Simulation summary

| Crystal | Functional | Remark | Result |
|---|---|---|---|
| AlGaN (6.25% Al)/AlGaN (68.75% Al) interface on Al$_{0.6875}$Ga$_{0.3125}$N(10$\bar{1}$0) | HSE06+SOC | - | conduction band offset E$_c$(Al$_{0.6875}$Ga$_{0.3125}$N) − E$_c$(Al$_{0.0625}$Ga$_{0.9375}$N) 0.679 eV; calculated band gap of Al$_{0.0625}$Ga$_{0.9375}$N 3.54 eV; calculated band gap of Al$_{0.6875}$Ga$_{0.3125}$N 4.77 eV |
| ZnSe/Cd0.3125Mg0.6875S0.9375Se0.0625 on ZnSe(001) | HSE06+SOC | - | conduction band offset E$_c$(Cd$_{0.3125}$Mg$_{0.6875}$S$_{0.9375}$Se$_{0.0625}$) − E$_c$(ZnSe) 0.0129 eV; valence band offset E$_v$(ZnSe) − E$_v$(Cd$_{0.3125}$Mg$_{0.6875}$S$_{0.9375}$Se$_{0.0625}$) 1.09 eV; calculated band gap of ZnSe 2.32 eV; calculated band gap of Cd$_{0.3125}$Mg$_{0.6875}$S$_{0.9375}$Se$_{0.0625}$ 3.43 eV |
| ZnCdSe (37.5% Zn)/Cd$_{0.6875}$Mg$_{0.3125}$S$_{0.875}$Se$_{0.125}$ interface on InP(001) | HSE06+SOC | - | conduction band offset E$_c$(Cd$_{0.6875}$Mg$_{0.3125}$S$_{0.875}$Se$_{0.125}$) − E$_c$(Zn$_{0.375}$Cd$_{0.625}$Se) 0.226 eV; valence band offset E$_v$(Zn$_{0.375}$Cd$_{0.625}$Se) − E$_v$(Cd$_{0.6875}$Mg$_{0.3125}$S$_{0.875}$Se$_{0.125}$) 0.671 eV; calculated band gap of Zn$_{0.375}$Cd$_{0.625}$Se 1.62 eV; calculated band gap of Cd$_{0.6875}$Mg$_{0.3125}$S$_{0.875}$Se$_{0.125}$ 2.52 eV |
| Al0.3125Ga0.6875As/In0.1875Ga0.8125As0.3125P0.6875 on GaAs(001) | HSE06+SOC | - | conduction band offset E$_c$(In$_{0.1875}$Ga$_{0.8125}$As$_{0.3125}$P$_{0.6875}$) − E$_c$(Al$_{0.3125}$Ga$_{0.6875}$As) -0.0473 eV; valence band offset E$_v$(Al$_{0.3125}$Ga$_{0.6875}$As) − E$_v$(In$_{0.1875}$Ga$_{0.8125}$As$_{0.3125}$P$_{0.6875}$) 0.0727 eV; calculated band gap of Al$_{0.3125}$Ga$_{0.6875}$As 1.72 eV; calculated band gap of In$_{0.1875}$Ga$_{0.8125}$As$_{0.3125}$P$_{0.6875}$ 1.74 eV |
| InGaSb (18.75% In)/InAlSb (43.75% In) interface on In$_{0.125}$Al$_{0.875}$Sb(001) | HSE06+SOC | - | conduction band offset E$_c$(In$_{0.4375}$Al$_{0.5625}$Sb) − E$_c$(In$_{0.1875}$Ga$_{0.8125}$Sb) 0.641 eV; valence band offset E$_v$(In$_{0.1875}$Ga$_{0.8125}$Sb) − E$_v$(In$_{0.4375}$Al$_{0.5625}$Sb) 0.204 eV; calculated band gap of In$_{0.1875}$Ga$_{0.8125}$Sb 0.327 eV; calculated band gap of In$_{0.4375}$Al$_{0.5625}$Sb 1.17 eV |
| AlGaP (68.75% Al)/AlGaP (37.5% Al) interface on GaP(110) | HSE06+SOC | - | conduction band offset E$_c$(Al$_{0.375}$Ga$_{0.625}$P) − E$_c$(Al$_{0.6875}$Ga$_{0.3125}$P) 0.187 eV; valence band offset E$_v$(Al$_{0.6875}$Ga$_{0.3125}$P) − E$_v$(Al$_{0.375}$Ga$_{0.625}$P) -0.172 eV; calculated band gap of Al$_{0.6875}$Ga$_{0.3125}$P 2.19 eV; calculated band gap of Al$_{0.375}$Ga$_{0.625}$P 2.21 eV |
| CaHfO$_3$/BaSn$_{0.75}$Ti$_{0.25}$O$_3$ interface on KNbO$_3$(001) | a dielectric-dependent hybrid+SOC | this method failed a lab check: barrier for electrons | conduction band offset E$_c$(BaSn$_{0.75}$Ti$_{0.25}$O$_3$) − E$_c$(CaHfO$_3$) -2.03 eV |
| LaIn$_{0.5}$Y$_{0.5}$O$_3$/Ba$_{0.5}$Pb$_{0.5}$ZrO$_3$ interface on LaSc$_{0.75}$Lu$_{0.25}$O$_3$(001) | a dielectric-dependent hybrid+SOC | this method failed a lab check: barrier for electrons | conduction band offset E$_c$(Ba$_{0.5}$Pb$_{0.5}$ZrO$_3$) − E$_c$(LaIn$_{0.5}$Y$_{0.5}$O$_3$) -1.62 eV |
| GaAsP (68.75% P)/In$_{0.1875}$Al$_{0.6875}$Ga$_{0.125}$P interface on GaAs(001) | HSE06+SOC | - | conduction band offset E$_c$(In$_{0.1875}$Al$_{0.6875}$Ga$_{0.125}$P) − E$_c$(GaAs$_{0.3125}$P$_{0.6875}$) -0.272 eV; valence band offset E$_v$(GaAs$_{0.3125}$P$_{0.6875}$) − E$_v$(In$_{0.1875}$Al$_{0.6875}$Ga$_{0.125}$P) 0.602 eV; calculated band gap of GaAs$_{0.3125}$P$_{0.6875}$ 1.66 eV; calculated band gap of In$_{0.1875}$Al$_{0.6875}$Ga$_{0.125}$P 1.99 eV |
| β-(Al$_{0.625}$Ga$_{0.375}$)$_2$O$_3$/β-Ga$_2$O$_3$ interface on β-Al$_{0.75}$Ga$_{1.25}$O$_3$(001) | a dielectric-dependent hybrid+SOC | - | conduction band offset E$_c$(β-Ga2O3) − E$_c$(β-(Al0.625Ga0.375)2O3) -1.17 eV; calculated band gap of β-(Al0.625Ga0.375)2O3 6.57 eV; calculated band gap of β-Ga$_2$O$_3$ 5.21 eV |
| In0.125Al0.875N/GaN on GaN(10−10) | HSE06+SOC | - | conduction band offset E$_c$(GaN) − E$_c$(In$_{0.125}$Al$_{0.875}$N) -0.514 eV; calculated band gap of In$_{0.125}$Al$_{0.875}$N 4.14 eV; calculated band gap of GaN 3.22 eV |
| In$_{0.3125}$Al$_{0.6875}$As$_{0.1875}$P$_{0.8125}$/GaAs interface on GaAs(001) | HSE06+SOC | - | conduction band offset E$_c$(GaAs) − E$_c$(In$_{0.3125}$Al$_{0.6875}$As$_{0.1875}$P$_{0.8125}$) -0.0654 eV; valence band offset E$_v$(In$_{0.3125}$Al$_{0.6875}$As$_{0.1875}$P$_{0.8125}$) − E$_v$(GaAs) -0.694 eV; calculated band gap of In$_{0.3125}$Al$_{0.6875}$As$_{0.1875}$P$_{0.8125}$ 2.06 eV; calculated band gap of GaAs 1.30 eV |
| InAsP (6.25% P)/InP interface on InP(001) | HSE06+SOC | - | conduction band offset E$_c$(InP) − E$_c$(InAs$_{0.9375}$P$_{0.0625}$) 0.438 eV; valence band offset E$_v$(InAs$_{0.9375}$P$_{0.0625}$) − E$_v$(InP) 0.558 eV; calculated band gap of InAs$_{0.9375}$P$_{0.0625}$ 0.388 eV; calculated band gap of InP 1.38 eV |
| Si/SiGe (62.5% Ge) interface on Si$_{0.375}$Ge$_{0.625}$(001) | HSE06+SOC | - | conduction band offset E$_c$(Si$_{0.375}$Ge$_{0.625}$) − E$_c$(Si) 0.561 eV; valence band offset E$_v$(Si) − E$_v$(Si$_{0.375}$Ge$_{0.625}$) -0.334 eV; calculated band gap of Si 0.711 eV; calculated band gap of Si$_{0.375}$Ge$_{0.625}$ 0.938 eV |
| β-(In$_{0.125}$Ga$_{0.875}$)$_2$O$_3$/β-(Al$_{0.375}$Ga$_{0.625}$)$_2$O$_3$ interface on β-Ga$_2$O$_3$(010) | a dielectric-dependent hybrid+SOC | - | conduction band offset E$_c$(β-(Al0.375Ga0.625)2O3) − E$_c$(β-(In0.125Ga0.875)2O3) 1.01 eV; calculated band gap of β-(In0.125Ga0.875)2O3 4.85 eV; calculated band gap of β-(Al0.375Ga0.625)2O3 5.78 eV |
| HgCdS (37.5% Hg)/Hg$_{0.375}$Cd$_{0.625}$S$_{0.875}$Te$_{0.125}$ interface on Hg$_{0.375}$Cd$_{0.625}$S(001) | HSE06+SOC | - | conduction band offset E$_c$(Hg$_{0.375}$Cd$_{0.625}$S$_{0.875}$Te$_{0.125}$) − E$_c$(Hg$_{0.375}$Cd$_{0.625}$S) -0.00690 eV; valence band offset E$_v$(Hg$_{0.375}$Cd$_{0.625}$S) − E$_v$(Hg$_{0.375}$Cd$_{0.625}$S$_{0.875}$Te$_{0.125}$) -0.475 eV; calculated band gap of Hg$_{0.375}$Cd$_{0.625}$S 1.37 eV; calculated band gap of Hg$_{0.375}$Cd$_{0.625}$S$_{0.875}$Te$_{0.125}$ 0.887 eV |